Simulation summary

Compound	System	Functional	Remark	Result
wurtzite AlN containing 8.33 at.% gadolinium relative to total cations	(0001)-oriented film at -3% biaxial strain, single Al44Gd4N48 special quasirandom structure	HSE06 on r2SCAN+rVV10 geometries	this method missed its lab check; 4f levels left out	theoretical band gap (counting any defect levels) 5.01 eV
tetragonal (P42/nmc) ZrO2 with Sc on 6.25% of the cation sites and Mo on 3.12% of the cation sites	stress-free, one quasi-random Zr29Sc2MoO64 cell	DFT (PBEsol)	not checked against measurements	theoretical band gap (counting any defect levels) 2.41 eV
antipolar o-Hf0.5Zr0.5O2 (Pbca) with 6.25% Sb cation substitution compensated by 1.56% vacancies on the O sublattice	zero stress, one Hf15Zr15Sb2O63 special quasirandom structure (SQS)	HSE06 on r2SCAN+rVV10 geometries	not checked against measurements	theoretical band gap (counting any defect levels) 3.17 eV
wurtzite GaN with Mg on 16.7% of the cation sites and Ti on 16.7% of the cation sites	stress-free, one quasi-random Ga32Mg8Ti8N48 cell, lowest unconstrained path found for polarization reversal in 48 formula units	HSE06 on r2SCAN+rVV10 geometries	-	theoretical band gap (at the transition state) 2.63 eV